Simulation summary

## Br₄ClIZr₂ (Cm), Cm ordered phase, 33% dissimilar pairs
vdW-DF-cx results
remark: doubtful: it includes the strain energy of another functional's geometry
enthalpy of formation: -1.8 eV atom⁻¹

## RhFe7 (Fm-3m)
HSE06 results
enthalpy of formation: -0.1 eV atom⁻¹

## Ce₂CuLiO₂S₂ (P2₁/m)
SevenNet-l3i5 (machine-learned potential) results
enthalpy of formation: -2.2 eV atom⁻¹

## As₃In₇Sb₄ (R3)
PBEsol results
enthalpy of formation: -0.1 eV atom⁻¹

## Cl₆IrLiTl (P312)
LDA results
remark: doubtful: it includes the strain energy of another functional's geometry
enthalpy of formation: -1.1 eV atom⁻¹

## AuGaTe₂ (I4̄2d)
r2SCAN results
enthalpy of formation: -0.3 eV atom⁻¹

## Al₄Cu₂NiRh (Imm2)
optPBE-vdW results
remark: doubtful: it includes the strain energy of another functional's geometry
enthalpy of formation: -0.5 eV atom⁻¹

## CaI₂PbSe₂Tl₂ (R3m)
rev-vdW-DF2 results
enthalpy of formation: -1.0 eV atom⁻¹

## CaCoCuSi₂ (I4̄m2)
r2SCAN results
remark: doubtful: a missing or small moment may come from starting with too little spin, or none
enthalpy of formation: -0.4 eV atom⁻¹

## Al₂MgO₄ (Cmce)
MACE-MPA-0 (machine-learned potential) results
enthalpy of formation: -3.0 eV atom⁻¹
expt.: Al2MgO4 (spinel, Fd-3m): formation enthalpy = -2300.3 kJ/mol, or -3.4059 eV/atom (298 K, assessed for consistency with phase equilibria)

## Hf₃PtS₆Se₂ (C2/m)
rev-vdW-DF2 results
enthalpy of formation: -1.3 eV atom⁻¹

## Hf₂O₆PbSr (Pmma), Pmma ordered phase, 67% dissimilar pairs
LDA results
remark: doubtful: it includes the strain energy of another functional's geometry
enthalpy of formation: -3.4 eV atom⁻¹